- cubic AsSe in Fm-3m: rMGGAC density of states within about 0.4 eV of the Fermi energy 0.540 states/eV per atom
- trigonal TiCoGe in P31m: SOGGA density of states within about 0.4 eV of the Fermi energy 0.780 states/eV per atom, spin polarisation near the Fermi level 2.36 %, largest on-site spin moment 0.131 μ_B
- orthorhombic BaPd2Ga in Pmmn, neutral barium interstitial (Ba_i), 32 atoms per supercell: r2SCAN+SOC density of states within about 0.4 eV of the Fermi energy 0.367 states/eV per atom
- CrHfAs2 in P-3m1: mBEEF density of states within about 0.4 eV of the Fermi energy 0.415 states/eV per atom, largest on-site spin moment 3.275 μ_B
- triclinic Nb5S2 in P-1, neutral sulfur antisite on the niobium site (S_Nb) (13-fold site), 28 atoms per supercell: HISS density of states within about 0.4 eV of the Fermi energy 0.492 states/eV per atom
- monoclinic Ti3CoAl8 in P2/m, neutral vacancy on the aluminum sublattice (V_Al) (site 3 of 5), 24 atoms per supercell: HISS density of states within about 0.4 eV of the Fermi energy 0.359 states/eV per atom
- monoclinic Ga8TaTe7 in Pm, intermediate defect pair: HSE06+D3(BJ) density of states within about 0.4 eV of the Fermi energy 0.227 states/eV per atom
- VCrPt6 in P4/mmm: DFT (PBEsol) density of states within about 0.4 eV of the Fermi energy 0.973 states/eV per atom, spin polarisation near the Fermi level 54.20 %, largest on-site spin moment 2.934 μ_B, orbital moment m_orb of the most strongly magnetic element 0.128 μ_B, VPt3–CrPt3 mixing energy (Pm-3m endmembers as reference) -20.49 meV atom⁻¹
- Zr4RhGa in I422, neutral Rh-on-Zr antisite, 24-atom cell: DFT (PBEsol) density of states within about 0.4 eV of the Fermi energy 1.029 states/eV per atom
- RuIr6Ni in P4/mmm, neutral Ir vacancy (next to 8 Ir and 4 Ni), 32-atom cell: HSEsol density of states within about 0.4 eV of the Fermi energy 0.858 states/eV per atom
- Zr3S2Te4 in P3m1, Se substituting for S (site 1 of 2), 25% Se: HSE12s density of states within about 0.4 eV of the Fermi energy 0.157 states/eV per atom
- YPd3Al2 in P63/mmc, Zn substituting for Pd (4-fold site), 1 in 24: HSE12 density of states within about 0.4 eV of the Fermi energy 0.326 states/eV per atom
- TaMo3S7Te in P3m1, neutral Ta interstitial, 36-atom cell: r2SCAN+rVV10 density of states within about 0.4 eV of the Fermi energy 0.222 states/eV per atom
- trigonal Sc3RuGa2Al3 in P31m, cadmium at the gallium position (Cd_Ga), 1 in every 6 substituted: r2SCAN meta-GGA density of states within about 0.4 eV of the Fermi energy 0.549 states/eV per atom
- Mn2Co3Ni3 in P4mm, Cu substituting for Co (next to 4 Co, 4 Mn and 4 Ni), 16.7% Cu: r2SCAN meta-GGA density of states within about 0.4 eV of the Fermi energy 0.693 states/eV per atom, spin polarisation near the Fermi level -48.98 %, total spin moment ms of the cell 27.57 μ_B, largest on-site spin moment 3.628 μ_B
- monoclinic Mg6Ag5Sn in C2/m: HSEsol density of states within about 0.4 eV of the Fermi energy 0.242 states/eV per atom
- monoclinic SnGe in Cm, neutral vacancy on the germanium sublattice (V_Ge) (next to 1 Ge and 3 Sn), 36 atoms per supercell: HSE06 hybrid DFT density of states within about 0.4 eV of the Fermi energy 0.176 states/eV per atom
- tetragonal ZrPd6Ga in P4/mmm, neutral palladium antisite on the gallium site (Pd_Ga), 32 atoms per supercell: r2SCAN+D3(BJ)-ATM density of states within about 0.4 eV of the Fermi energy 0.562 states/eV per atom
- CrB-type ScSi, beryllium at the silicon position (Be_Si), 1 in every 14 substituted: DFT (PBEsol) density of states within about 0.4 eV of the Fermi energy 0.557 states/eV per atom
- BaGaGe in P63/mmc, La substituting for Ba (site 2 of 2), 1 in 12: HSEsol density of states within about 0.4 eV of the Fermi energy 0.344 states/eV per atom
- tetragonal Ni2AuZn in P4/mmm: DFT-LDA density of states within about 0.4 eV of the Fermi energy 1.118 states/eV per atom, spin polarisation near the Fermi level -21.80 %, largest on-site spin moment 0.208 μ_B
- Y2Nb2C3 in P-1, neutral N interstitial, 35-atom cell: HSE06 hybrid DFT density of states within about 0.4 eV of the Fermi energy 0.307 states/eV per atom
- orthorhombic Sr3Pd2Al9 in Immm, tin at the aluminum position (Sn_Al) (4-fold site), doped with 3.7% tin: DFT (PBEsol) (remark: doubtful: the cells may differ in a second way, such as a distortion that only some of them made, so their differences needn't come from the stated change) density of states within about 0.4 eV of the Fermi energy 0.398 states/eV per atom
- monoclinic TaPt2SSe5 in Cm, neutral vacancy on the platinum sublattice (V_Pt) (next to 1 S and 5 Se), 36 atoms per supercell: r2SCAN+rVV10 density of states within about 0.4 eV of the Fermi energy 0.264 states/eV per atom